First-principles data

Formula  Case  Functional  Remark  Result
aqueous-phase Ga–O bond breaking by the HF2⁻ anion in gallium silicate modeled by the Ga(OH)2(H2O)-OSi(OH)3 cluster  3 further explicit waters, etchant at 1 mol/L, a path on which the metal first binds the new group  r²SCAN-D4/SMD//B3LYP-D4  this method missed its lab check; includes the metal's uptake of water; the metal may hold too few waters; forms with a further bridge, which can be much lower, were left out  Gibbs free energy of the third intermediate (bond intact, new non-water ligand on the metal) relative to the separated reactants at 25 °C -43.8 kJ/mol; free energy of the Ga–O bond-breaking transition state TS4 relative to the isolated reactants at 25 °C -34.8 kJ/mol; ΔG(separated reactants → product complex) at 25 °C -42.2 kJ/mol
the aqueous cleavage of the Si-N bond of Si(NH2)3-NHCH3 (a cluster model of SiCN) by H3PO4  3 further explicit waters, etchant at 1 mol/L, associative path  r²SCAN-D4/SMD//B3LYP-D4  this method missed its lab check  Gibbs free energy of the third intermediate (adduct) relative to the separated reactants at 25 °C -91.0 kJ/mol; free energy of the Si–N bond-breaking transition state TS4 relative to the isolated reactants at 25 °C -49.9 kJ/mol; ΔG(separated reactants → product complex) at 25 °C -159.1 kJ/mol
Ta2O5 etching by aqueous HF2⁻ plus NH4⁺ (cluster TaO(OH)2-OTaO(OH)2, Ta-O bond broken)  3 further explicit waters, etchant at 1 mol/L, its parts already together, a path on which the metal first binds the new group  ωB97M-V/SMD//B3LYP-D4  this method missed its lab check; includes the metal's uptake of water; the metal may hold too few waters; forms with a further bridge, which can be much lower, were left out  Gibbs free energy of the third intermediate (bond intact, new non-water ligand on the metal) relative to the separated reactants at 25 °C -131.0 kJ/mol; ΔG(separated reactants → product complex) at 25 °C -90.7 kJ/mol
the aqueous cleavage of the Si-O bond of SiF3-OAs(OH)2 (a cluster model of arsenic-doped oxide) by HF with H3O⁺  3 further explicit waters, etchant at 1 mol/L, its parts already together, associative path  ωB97M-V/SMD//B3LYP-D4  this method missed its lab check  Gibbs free energy of the third intermediate (adduct) relative to the separated reactants at 25 °C -0.5 kJ/mol; free energy of the Si–O bond-breaking transition state TS4 relative to the isolated reactants at 25 °C 20.2 kJ/mol; ΔG(separated reactants → product complex) at 25 °C -1.7 kJ/mol
aqueous cleavage of the Ge-O bond of Ge(OH)3-OSiH3 (a cluster model of SiGe's oxide) by two HF  3 further explicit waters, etchant at 1 mol/L, its parts already together, associative path  ωB97M-V/SMD//B3LYP-D4  this method missed its lab check  Gibbs free energy of the third intermediate (adduct) relative to the separated reactants at 25 °C 13.1 kJ/mol; Gibbs free energy of the fourth transition state (H transfer) relative to the separated reactants at 25 °C 26.0 kJ/mol; G(INT4, adduct) − G(separated reactants) at 25 °C 16.4 kJ/mol; G_rel of the 5th TS (Ge-O bond scission, T = 25 °C, referenced to separated reactants) 24.9 kJ/mol; ΔG(separated reactants → product complex) at 25 °C 4.3 kJ/mol
Si–Si bond cleavage in the silicon cluster model Si(OH)3-SiH3 by HF2⁻ in the presence of NH4⁺ in aqueous solution  3 further explicit waters, etchant at 1 mol/L, its parts already together, associative path  LC-ωPBE-D3(BJ)/SMD//B3LYP-D4  this method missed its lab check  Gibbs free energy of intermediate 3 (bond cleaved, new group on the central atom) relative to the separated reactants at 25 °C 68.3 kJ/mol; Gibbs free energy of the fourth transition state (2 H transfers) relative to the separated reactants at 25 °C 83.3 kJ/mol; ΔG(separated reactants → product complex) at 25 °C -93.6 kJ/mol
reaction SiF3-OSi(OH)3 + HF + CH3COOH (aq, Si-O cleavage, SiO2 cluster model)  3 further explicit waters, etchant at 1 mol/L, its parts already together, associative path  LC-ωPBE-D3(BJ)/SMD//B3LYP-D4  this method missed its lab check  Gibbs free energy of the third intermediate (adduct) relative to the separated reactants at 25 °C 3.2 kJ/mol; free energy of the Si–O bond-breaking transition state TS4 relative to the isolated reactants at 25 °C 17.1 kJ/mol; ΔG(separated reactants → product complex) at 25 °C 10.3 kJ/mol
the aqueous cleavage of the Si-N bond of SiF3-NHSiH3 (a cluster model of silicon nitride) by water (helped by F⁻)  3 further explicit waters, etchant at 1 mol/L, associative path  ωB97M-V/SMD//B3LYP-D4  this method missed its lab check  Gibbs free energy of the third intermediate (adduct) relative to the separated reactants at 25 °C -57.9 kJ/mol; free energy of the Si–F bond-breaking transition state TS4 relative to the isolated reactants at 25 °C 14.8 kJ/mol; G(INT4, adduct) − G(separated reactants) at 25 °C -18.7 kJ/mol; Gibbs energy of the fifth transition state relative to the separated reactants (Si-O forms, 25 °C) 0.5 kJ/mol; G(fifth intermediate, adduct) − G(separated reactants) at 25 °C -24.4 kJ/mol; Gibbs energy of the sixth transition state relative to the separated reactants (Si-N breaks and H transfer, 25 °C) -13.5 kJ/mol
acid attack by aqueous H3O⁺ on the silicon nitride model cluster Si(NH2)3-NHSiH3 with hydrolysis of its Si–N bond  3 further explicit waters, etchant at 1 mol/L, associative path  r²SCAN-D4/SMD//B3LYP-D4  this method missed its lab check  Gibbs free energy of the third intermediate (adduct) relative to the separated reactants at 25 °C -30.9 kJ/mol; Gibbs free energy of the fourth transition state (3 H transfers) relative to the separated reactants at 25 °C -29.0 kJ/mol; G(INT4, adduct) − G(separated reactants) at 25 °C -99.9 kJ/mol; G(fifth intermediate, adduct) − G(separated reactants) at 25 °C -63.3 kJ/mol; Gibbs energy of the sixth transition state relative to the separated reactants (H transfer, 25 °C) -62.1 kJ/mol; Gibbs free energy change ΔG from the free reactants to the 6th intermediate (adduct) at 25 °C -69.0 kJ/mol
the aqueous cleavage of the Ge-O bond of GeCl3-OGeH3 (a cluster model of GeO2) by H2O2 (keeping its O-O bond)  3 further explicit waters, etchant at 1 mol/L, associative path  ωB97M-V/C-PCM//B3LYP-D4  this method missed its lab check  Gibbs free energy of the third intermediate (adduct) relative to the separated reactants at 25 °C 44.6 kJ/mol; Gibbs free energy of TS4 (Ge–O bond formation) relative to the separated reactants at 25 °C 41.5 kJ/mol; G(INT4, adduct) − G(separated reactants) at 25 °C 30.1 kJ/mol; G(fifth intermediate, adduct) − G(separated reactants) at 25 °C 60.5 kJ/mol; Gibbs free energy change ΔG from the free reactants to the 6th intermediate (adduct) at 25 °C 33.3 kJ/mol; Gibbs energy of the seventh transition state relative to the separated reactants (Ge-O breaks, 25 °C) 54.6 kJ/mol
the aqueous cleavage of the Si-N bond of Si(NHSiH3)2(NH2)-NH2 (a cluster model of silicon nitride) by water (helped by H3PO4)  3 further explicit waters, etchant at 1 mol/L, associative path  PBE0-D3(BJ)/SMD//B3LYP-D4  this method missed its lab check  Gibbs free energy of the third intermediate (adduct) relative to the separated reactants at 25 °C -17.8 kJ/mol; Gibbs free energy of the fourth transition state (H transfer) relative to the separated reactants at 25 °C -25.5 kJ/mol; G(INT4, adduct) − G(separated reactants) at 25 °C -35.0 kJ/mol; G_rel of the 5th TS (Si-O bond scission, T = 25 °C, referenced to separated reactants) -3.5 kJ/mol; G(fifth intermediate, adduct) − G(separated reactants) at 25 °C -51.4 kJ/mol; TS6 Gibbs energy vs. free reactants (Si-N bond rupture, 25 °C) -18.9 kJ/mol
the aqueous cleavage of the Si-O bond of Si(OSiH3)F2-OSiH3 (a cluster model of SiO2) by NH3  3 further explicit waters, etchant at 1 mol/L, associative path  r²SCAN-D4/SMD//B3LYP-D4  this method missed its lab check  Gibbs free energy of the third intermediate (adduct) relative to the separated reactants at 25 °C 39.2 kJ/mol; free energy of the Si–O bond-breaking transition state TS4 relative to the isolated reactants at 25 °C 43.5 kJ/mol; ΔG(separated reactants → product complex) at 25 °C 19.7 kJ/mol
the aqueous cleavage of the Si-N bond of Si(NH2)2F-NHSiH3 (a cluster model of silicon nitride) by HF with HCl  3 further explicit waters, etchant at 1 mol/L, its parts already together, associative path  LC-ωPBE-D3(BJ)/SMD//B3LYP-D4  this method missed its lab check  Gibbs free energy of the third intermediate (adduct) relative to the separated reactants at 25 °C -74.3 kJ/mol; Gibbs free energy of the fourth transition state (2 H transfers) relative to the separated reactants at 25 °C -64.6 kJ/mol; G(INT4, adduct) − G(separated reactants) at 25 °C -149.2 kJ/mol; G_rel of the 5th TS (Si-N bond scission, T = 25 °C, referenced to separated reactants) -110.2 kJ/mol; ΔG(separated reactants → product complex) at 25 °C -125.9 kJ/mol
HF2⁻-mediated Ge–Si bond scission in the SiGe model cluster Ge(OH)2F-SiH3 in water  3 further explicit waters, etchant at 1 mol/L, associative path  PBE0-D3(BJ)/SMD//B3LYP-D4  this method missed its lab check  Gibbs free energy of intermediate 3 (bond cleaved, new group on the central atom) relative to the separated reactants at 25 °C 137.7 kJ/mol; Gibbs free energy of the fourth transition state (2 H transfers) relative to the separated reactants at 25 °C 138.6 kJ/mol; ΔG(separated reactants → product complex) at 25 °C -6.7 kJ/mol
Si nitride Si-N bond cleavage by HF + H3O⁺ (Si(NH2)3-NHSiH3 cluster, water as solvent)  3 further explicit waters, etchant at 1 mol/L, its parts already together, associative path  ωB97M-V/C-PCM//B3LYP-D4  this method missed its lab check  Gibbs free energy of the third intermediate (adduct) relative to the separated reactants at 25 °C -167.6 kJ/mol; G(INT4, adduct) − G(separated reactants) at 25 °C -113.8 kJ/mol; free energy ΔG at 25 °C of transition state 5 (transfer of hydrogen) relative to the free reactants -112.6 kJ/mol; G(fifth intermediate, adduct) − G(separated reactants) at 25 °C -119.7 kJ/mol; TS6 Gibbs energy vs. free reactants (Si-N bond rupture, 25 °C) -113.4 kJ/mol; ΔG(separated reactants → product complex) at 25 °C -203.9 kJ/mol
aqueous Si–N hydrolysis assisted by H3PO4 at the Si(OH)-NH corner site of a Si4(NH)6 cage cluster model of silicon nitride with the remaining corners capped by H  3 further explicit waters, etchant at 1 mol/L, associative path  PBE0-D3(BJ)/SMD//B3LYP-D4  this method missed its lab check  Gibbs free energy of the third intermediate (adduct) relative to the separated reactants at 25 °C -13.9 kJ/mol; Gibbs free energy of the fourth transition state (2 H transfers) relative to the separated reactants at 25 °C -17.7 kJ/mol; G(INT4, adduct) − G(separated reactants) at 25 °C -26.3 kJ/mol; G(fifth intermediate, adduct) − G(separated reactants) at 25 °C -21.1 kJ/mol; ΔG(separated reactants → product complex) at 25 °C -114.9 kJ/mol
aqueous-phase F⁻ attack that cleaves the Si–N bond of the SiN_x model cluster Si(OH)3-NH2  4 further explicit waters, etchant at 1 mol/L, associative path  DLPNO-CCSD(T)/CBS//B3LYP-D4 plus ωB97M-V/SMD solvation  this method missed its lab check  Gibbs free energy of the third intermediate (adduct) relative to the separated reactants at 25 °C 4.7 kJ/mol; free energy of the Si–N bond-breaking transition state TS4 relative to the isolated reactants at 25 °C 10.7 kJ/mol; ΔG(separated reactants → product complex) at 25 °C -31.2 kJ/mol
aqueous cleavage of the Si-O bond of Si(OSiH3)F2-OSiH3 (a cluster model of SiO2) by water (helped by acetic acid)  3 further explicit waters, etchant at 1 mol/L, associative path  ωB97M-V/SMD//B3LYP-D4  this method missed its lab check  Gibbs free energy of the third intermediate (adduct) relative to the separated reactants at 25 °C 40.9 kJ/mol; free energy of the Si–O bond-breaking transition state TS4 relative to the isolated reactants at 25 °C 41.2 kJ/mol; ΔG(separated reactants → product complex) at 25 °C 30.9 kJ/mol
SiON wet-etch step in which HF and H3O⁺ jointly cleave the Si-O bond of the model cluster Si(NH2)2(OH)-OSiH3 in water  3 further explicit waters, etchant at 1 mol/L, its parts already together, associative path  ωB97M-V/C-PCM//B3LYP-D4  this method missed its lab check  Gibbs free energy of the third intermediate (adduct) relative to the separated reactants at 25 °C -119.8 kJ/mol; G(INT4, adduct) − G(separated reactants) at 25 °C -87.7 kJ/mol; G(fifth intermediate, adduct) − G(separated reactants) at 25 °C -94.7 kJ/mol; TS6 Gibbs energy vs. free reactants (Si-O bond rupture, 25 °C) -85.2 kJ/mol; ΔG(separated reactants → product complex) at 25 °C -109.1 kJ/mol
Si-O cleavage in SiF3-OPO(OH)2 (cluster model of PSG, etchant: HF, solvent: water)  3 further explicit waters, etchant at 1 mol/L, associative path  r²SCAN-D4/SMD//B3LYP-D4  this method missed its lab check  Gibbs free energy of the third intermediate (adduct) relative to the separated reactants at 25 °C -31.4 kJ/mol; TS4 free energy referenced to the infinitely separated reactants (Si–O bond rupture and H transfer, 25 °C) -35.7 kJ/mol; ΔG(separated reactants → product complex) at 25 °C -40.8 kJ/mol
the aqueous cleavage of the Si-O bond of Si(NH2)2(OH)-OSiH3 (a cluster model of silicon oxynitride) by HF  3 further explicit waters, etchant at 1 mol/L, associative path  LC-ωPBE-D3(BJ)/SMD//B3LYP-D4  this method missed its lab check  Gibbs free energy of the third intermediate (adduct) relative to the separated reactants at 25 °C -52.0 kJ/mol; Gibbs free energy of TS4 (Si–F bond formation) relative to the separated reactants at 25 °C -17.0 kJ/mol; G(INT4, adduct) − G(separated reactants) at 25 °C -70.9 kJ/mol; G_rel of the 5th TS (Si-O bond scission, T = 25 °C, referenced to separated reactants) 4.4 kJ/mol; ΔG(separated reactants → product complex) at 25 °C -37.2 kJ/mol
F⁻ attack on a GeCl(OH)2-OGeH3 cluster representing GeO2 with Ge–O bond rupture in aqueous medium  3 further explicit waters, etchant at 1 mol/L, associative path  r²SCAN-D4/SMD//B3LYP-D4  this method missed its lab check  Gibbs free energy of the third intermediate (adduct) relative to the separated reactants at 25 °C 10.6 kJ/mol; free energy of the Ge–O bond-breaking transition state TS4 relative to the isolated reactants at 25 °C 22.6 kJ/mol; ΔG(separated reactants → product complex) at 25 °C -13.7 kJ/mol
HF2⁻-mediated Ge–Sn bond scission in the GeSn model cluster GeF3-SnH3 in water  3 further explicit waters, etchant at 1 mol/L, associative path  PBE0-D3(BJ)/SMD//B3LYP-D4  this method missed its lab check  Gibbs free energy of intermediate 3 (bond cleaved, new group on the central atom) relative to the separated reactants at 25 °C 104.5 kJ/mol; Gibbs free energy of the fourth transition state (H transfer) relative to the separated reactants at 25 °C 113.7 kJ/mol; ΔG(separated reactants → product complex) at 25 °C -6.7 kJ/mol
Si–Si bond rupture in aqueous medium with HF2⁻ as the etching species (silicon represented by the cluster Si(OH)F2–SiH3)  3 further explicit waters, etchant at 1 mol/L, associative path  ωB97M-V/SMD//B3LYP-D4  this method missed its lab check  Gibbs free energy of intermediate 3 (bond cleaved, new group on the central atom) relative to the separated reactants at 25 °C 29.4 kJ/mol; Gibbs energy of the fourth intermediate relative to the separated reactants (with the bond broken and a new group on the center, 25 °C) 29.4 kJ/mol; ΔG(separated reactants → product complex) at 25 °C -134.3 kJ/mol
reaction in water of the NH2O⁻ anion with the silicon nitride model compound Si(NH2)2F-NHSiH3 to break the Si–N bond  3 further explicit waters, etchant at 1 mol/L, associative path  PBE0-D3(BJ)/SMD//B3LYP-D4  this method missed its lab check  Gibbs free energy of the third intermediate (adduct) relative to the separated reactants at 25 °C 11.8 kJ/mol; Gibbs free energy of the fourth transition state (H transfer) relative to the separated reactants at 25 °C 34.3 kJ/mol; G(INT4, adduct) − G(separated reactants) at 25 °C 35.3 kJ/mol; ΔG(separated reactants → product complex) at 25 °C -29.6 kJ/mol
aqueous scission of the silicon–nitrogen bond in Si(NH2)3-N(CH3)SiH3 (a molecular model for SiCN) by HF in the presence of H3O⁺  3 further explicit waters, etchant at 1 mol/L, its parts already together, associative path  LC-ωPBE-D3(BJ)/SMD//B3LYP-D4  this method missed its lab check  Gibbs free energy of the third intermediate (adduct) relative to the separated reactants at 25 °C -156.2 kJ/mol; G(INT4, adduct) − G(separated reactants) at 25 °C -127.5 kJ/mol; free energy ΔG at 25 °C of transition state 5 (transfer of hydrogen) relative to the free reactants -124.5 kJ/mol; G(fifth intermediate, adduct) − G(separated reactants) at 25 °C -132.6 kJ/mol; TS6 Gibbs energy vs. free reactants (Si-N bond rupture, 25 °C) -110.7 kJ/mol; ΔG(separated reactants → product complex) at 25 °C -207.4 kJ/mol
the aqueous cleavage of the Si-O bond of SiF3-OSi(OH)3 (a cluster model of SiO2) by acid hydrolysis with H3O⁺  3 further explicit waters, etchant at 1 mol/L, associative path  ωB97M-V/C-PCM//B3LYP-D4  this method missed its lab check; probably too high, as the hydronium must stay beside the bond  Gibbs free energy of the third intermediate (adduct) relative to the separated reactants at 25 °C 68.7 kJ/mol; free energy of the Si–O bond-breaking transition state TS4 relative to the isolated reactants at 25 °C 74.7 kJ/mol; ΔG(separated reactants → product complex) at 25 °C 54.6 kJ/mol
Si-N bond scission by aqueous H3PO4 in Si(NH2)3-NHSiF3 (a model cluster for Si3N4)  3 further explicit waters, etchant at 1 mol/L, associative path  PBE0-D3(BJ)/SMD//B3LYP-D4  this method missed its lab check  Gibbs free energy of the third intermediate (adduct) relative to the separated reactants at 25 °C -13.5 kJ/mol; free energy of the Si–N bond-breaking transition state TS4 relative to the isolated reactants at 25 °C -10.3 kJ/mol; ΔG(separated reactants → product complex) at 25 °C -56.5 kJ/mol
silicon–carbon bond scission by the HF2⁻ ion in water for SiC or SiCO modeled as the cluster Si(OH)F2-CH2SiH3  3 further explicit waters, etchant at 1 mol/L, associative path  LC-ωPBE-D3(BJ)/SMD//B3LYP-D4  this method missed its lab check  Gibbs free energy of the third intermediate (adduct) relative to the separated reactants at 25 °C 20.5 kJ/mol; Gibbs energy of the fourth transition state relative to the separated reactants (Si-C breaks and H transfer, 25 °C) 117.9 kJ/mol; ΔG(separated reactants → product complex) at 25 °C -88.0 kJ/mol
the aqueous cleavage of the Si-N bond of Si(NH2)F2-N(SiH3)2 (a cluster model of silicon nitride) by HF with H3O⁺  3 further explicit waters, etchant at 1 mol/L, its parts already together, associative path  LC-ωPBE-D3(BJ)/SMD//B3LYP-D4  this method missed its lab check  Gibbs free energy of the third intermediate (adduct) relative to the separated reactants at 25 °C -84.8 kJ/mol; Gibbs free energy of the fourth transition state (H transfer) relative to the separated reactants at 25 °C -68.3 kJ/mol; G(INT4, adduct) − G(separated reactants) at 25 °C -76.9 kJ/mol; G_rel of the 5th TS (Si-N bond scission, T = 25 °C, referenced to separated reactants) -47.9 kJ/mol; ΔG(separated reactants → product complex) at 25 °C -73.5 kJ/mol
the aqueous cleavage of the Si-N bond of Si(NH2)2(OH)-NHSiH3 (a cluster model of silicon nitride) by H2F3⁻  3 further explicit waters, etchant at 1 mol/L, associative path  r²SCAN-D4/SMD//B3LYP-D4  this method missed its lab check  Gibbs free energy of the third intermediate (adduct) relative to the separated reactants at 25 °C -83.8 kJ/mol; G(INT4, adduct) − G(separated reactants) at 25 °C -47.9 kJ/mol; free energy ΔG at 25 °C of transition state 5 (transfer of hydrogen) relative to the free reactants -48.5 kJ/mol; G(fifth intermediate, adduct) − G(separated reactants) at 25 °C -48.2 kJ/mol; TS6 Gibbs energy vs. free reactants (Si-N bond rupture, 25 °C) -41.3 kJ/mol; ΔG(separated reactants → product complex) at 25 °C -81.7 kJ/mol
aqueous-phase Ge-O bond scission by NH3 in the SiGe oxide model cluster Ge(OH)3-OSiH3  3 further explicit waters, etchant at 1 mol/L, associative path  LC-ωPBE-D3(BJ)/SMD//B3LYP-D4  this method missed its lab check  Gibbs free energy of the third intermediate (adduct) relative to the separated reactants at 25 °C 55.9 kJ/mol; ΔG(separated reactants → product complex) at 25 °C 21.3 kJ/mol